When Nb2PtAl3 in P3m1 is calculated with r2SCAN+SOC, the electronic density of states near the Fermi level (within about 0.2 eV) is 0.682 states/eV per atom. We ran MS-PBEl on rhombohedral Be2CdZnSe4 in R3m and found that its volume per atom is 21.6 Å³ per atom.